Simulation summary

quartz (silicon dioxide) [P3_221], Li interstitial defect complexed with a Zr atom occupying a Si lattice site, charge 0, spin 1/2, about C2 symmetry
functional: DD-PBE0 on HSE06 geometries
net spin on all the Li atoms: 0.01 electrons
net spin on all the O atoms: 0.26 electrons
net spin on all the Si atoms: 0.01 electrons
net spin on all the Zr atoms: 0.72 electrons